crystal & symmetry & system & method & remark & result \\
\hline
beta-Ga2O3 & C2/m & C on O's site next to a vacancy of O, on the O site with 3 Ga neighbours at a mean 1.91 Å and the O site with 4 Ga neighbours at a mean 2.01 Å, net spin 0 μB at charge 0 and 1 μB at charge -1 & HISS & one charge is never the lowest (negative U); such values missed their lab check & vertical defect-to-conduction-band transition energy, initial charge -1 2.67 eV \\
monoclinic HfO2 & P21/c & complex of Hf-site Ta and Hf-site Ba, net spin 0 μB at charge -1 and 1 μB at charge -2 & r2SCAN & such energies were too low in their lab check & vertical defect-to-conduction-band transition energy, initial charge -2 1.21 eV \\
cubic Y2O3 & Ia-3 & Y-site Ni, on the Y site with 6 O neighbours at a mean 2.28 Å, net spin 1 μB at charge +2 and 0 μB at charge +1, in a metastable form at charge +2 & HSE06 & the same atoms are lower as another defect; the host also self-traps holes; such energies were too low in their lab check & vertical excitation energy from the VBM to the defect level, initial charge state +2 1.64 eV \\
bixbyite Sc2O3 & - & Sc-site Zr, on the Sc site with 6 O neighbours at a mean 2.12 Å, net spin 1 μB at charge 0 and 0 μB at charge -1 & HISS & one charge is never the lowest (negative U); such values missed their lab check & vertical defect-to-conduction-band transition energy, initial charge -1 1.82 eV; vertical transition energy for radiative hole capture, initial charge state -1 4.84 eV \\
rutile TiO2 & - & Ti-site Y, net spin 1 μB at charge 0 and 0 μB at charge -1 & HISS & depends on the cell's size; the host also self-traps holes; such values missed their lab check & vertical excitation energy from the VBM to the defect level, initial charge state 0 2.39 eV \\
4H-SiC & P63mc & Si on C's site next to interstitial F, on the hexagonal site of C, net spin 0 μB at charge +1 and 1 μB at charge 0, in a metastable form at charge +1 & HISS & one charge is never the lowest (negative U); such values missed their lab check & vertical defect-to-conduction-band transition energy, initial charge 0 3.24 eV; vertical transition energy for radiative hole capture, initial charge state 0 0.44 eV \\
wurtzite AlN & P63mc & Se on N's site, net spin 0 μB at charge +1 and 1 μB at charge 0 & DD-r²SCAN & such values missed their lab check & vertical defect-to-conduction-band transition energy, initial charge 0 2.41 eV; vertical transition energy for radiative hole capture, initial charge state 0 4.23 eV \\
CuAu-I ordered InGaAs2 & P-4m2 & Ga-site Cu, net spin 1 μB at charge -1 and 0 μB at charge -2 & DD-r²SCAN & such values missed their lab check & vertical defect-to-conduction-band transition energy, initial charge -2 0.21 eV; vertical transition energy for radiative hole capture, initial charge state -2 0.44 eV; vertical excitation energy from the VBM to the defect level, initial charge state -1 0.62 eV \\
α-quartz SiO2 & P3221 & Ge on Si's site next to Zr on Si's site, net spin 0 μB at charge 0 and 1 μB at charge -1 & DD-r²SCAN & the same atoms are lower as another defect; the pair isn't bound at some charges; such values missed their lab check & vertical defect-to-conduction-band transition energy, initial charge -1 5.35 eV; vertical transition energy for radiative hole capture, initial charge state -1 5.23 eV \\
A-La2O3 & - & La-site Sn, net spin 0 μB at charge +1 and 1 μB at charge 0, in a metastable form at charge 0 & DD-r²SCAN & one charge is never the lowest (negative U); such values missed their lab check & vertical defect-to-conduction-band transition energy, initial charge 0 4.34 eV \\
Si2N2O & Cmc21 & Si-site P, net spin 1 μB at charge 0 and 0 μB at charge -1 & r2SCAN & one charge is never the lowest (negative U); it has rearranged away from the named sites; such energies were too low in their lab check & vertical defect-to-conduction-band transition energy, initial charge -1 4.66 eV; vertical transition energy for radiative hole capture, initial charge state -1 0.96 eV \\
monoclinic ZrO2 & P21/c & La on Zr's site, net spin 2 μB at charge +1 and 1 μB at charge 0 & DD-r²SCAN & the same atoms are lower as another defect; the host also self-traps holes; such values missed their lab check & vertical excitation energy from the VBM to the defect level, initial charge state +1 2.23 eV \\
HfZrO4 & Pc & complex of a vacant O site and Hf-site Sc, on the O site with 2 Hf + 1 Zr neighbours at a mean 2.11 Å, net spin 1 μB at charge -2 and 0 μB at charge -3, in a metastable form at charge -2 & HISS & the pair isn't bound at some charges; such values missed their lab check & vertical defect-to-conduction-band transition energy, initial charge -3 1.55 eV \\
InGaZnO4 & P2/m & complex of the O self-interstitial and In-site W, with its cations ordered, on the In site with 6 O neighbours at a mean 2.19 Å, net spin 0 μB at charge +3 and 1 μB at charge +2, in a metastable form at charge +2 & HSE06 & one charge is never the lowest (negative U); such energies were too low in their lab check & vertical defect-to-conduction-band transition energy, initial charge +2 1.79 eV; vertical transition energy for radiative hole capture, initial charge state +2 1.23 eV \\
wurtzite ZnO & P63mc & Cu on Zn's site next to a vacancy of O, net spin 1 μB at charge 0 and 0 μB at charge -1 & HSE06 & one charge is never the lowest (negative U); such energies were too low in their lab check & vertical defect-to-conduction-band transition energy, initial charge -1 1.63 eV; vertical transition energy for radiative hole capture, initial charge state -1 0.91 eV \\
tetragonal SrTiO3 & - & Ti-site Os, net spin 1 μB at charge -1 and 0 μB at charge -2 & r2SCAN & depends on the cell's size; may include a distortion of the host itself; such energies were too low in their lab check & vertical defect-to-conduction-band transition energy, initial charge -2 0.60 eV; vertical transition energy for radiative hole capture, initial charge state -2 1.70 eV \\
β-Si3N4 & - & complex of a vacant N site and Si-site Hf, on the N site with 3 Si neighbours at a mean 1.74 Å, net spin 1 μB at charge -2 and 0 μB at charge -3 & DD-r²SCAN & such values missed their lab check & vertical defect-to-conduction-band transition energy, initial charge -3 1.93 eV; vertical transition energy for radiative hole capture, initial charge state -3 5.02 eV; vertical excitation energy from the VBM to the defect level, initial charge state -2 6.90 eV \\
GaN & - & complex of a F interstitial defect and N-site P, net spin 0 μB at charge +1 and 1 μB at charge 0 & HISS & one charge is never the lowest (negative U); such values missed their lab check & vertical defect-to-conduction-band transition energy, initial charge 0 3.76 eV; vertical transition energy for radiative hole capture, initial charge state 0 0.29 eV \\
bixbyite In2O3 & - & complex of a vacant In site and O-site F, on the In site with 6 O neighbours at a mean 2.19 Å, net spin 1 μB at charge -1 and 0 μB at charge -2 & HISS & one charge is never the lowest (negative U); such values missed their lab check & vertical defect-to-conduction-band transition energy, initial charge -2 2.65 eV \\
ZnTe & - & Te-site Cl, net spin 1 μB at charge 0 and 0 μB at charge -1 & r2SCAN & one charge is never the lowest (negative U); such energies were too low in their lab check & vertical defect-to-conduction-band transition energy, initial charge -1 1.37 eV; vertical transition energy for radiative hole capture, initial charge state -1 0.43 eV \\
Si & - & complex of a N interstitial defect and a substitutional Sn atom, net spin 1 μB at charge 0 and 0 μB at charge -1, in a metastable form at charge 0 & DD-r²SCAN & such values missed their lab check & vertical defect-to-conduction-band transition energy, initial charge -1 0.35 eV; vertical transition energy for radiative hole capture, initial charge state -1 0.80 eV \\
MgO & - & Mg-site Tc, net spin 1 μB at charge 0 and 0 μB at charge -1 & r2SCAN & such energies were too low in their lab check & vertical defect-to-conduction-band transition energy, initial charge -1 2.34 eV; vertical transition energy for radiative hole capture, initial charge state -1 3.35 eV; vertical excitation energy from the VBM to the defect level, initial charge state 0 5.66 eV \\
Ge & - & complex of a substitutional P atom and a substitutional C atom, net spin 1 μB at charge 0 and 0 μB at charge -1 & HISS & the pair isn't bound at some charges; such values missed their lab check & vertical defect-to-conduction-band transition energy, initial charge -1 0.38 eV; vertical transition energy for radiative hole capture, initial charge state -1 0.68 eV; vertical excitation energy from the VBM to the defect level, initial charge state 0 1.01 eV \\
GaAs & - & complex of a H interstitial defect and As-site N, net spin 1 μB at charge 0 and 0 μB at charge -1, in a metastable form at charge -1 & DD-r²SCAN & one charge would lose its carrier to a band; such values missed their lab check & vertical defect-to-conduction-band transition energy, initial charge -1 0.32 eV; vertical transition energy for radiative hole capture, initial charge state -1 1.03 eV \\